Computed values

formula  space group  system  expt.  method  result
HfO2 (hafnia)  C2/m  -  -  r²SCAN  mean distance from the Hf site to its 6 nearest neighbours 2.096 Å
tetragonal SRO  I4/mcm  -3% biaxial strain in the (001) plane  unstrained SrRuO3 (orthorhombic perovskite, Pnma): saturation moment per atom 0.28 μB  GGA-PBEsol  net magnetic moment 0.25 μB/atom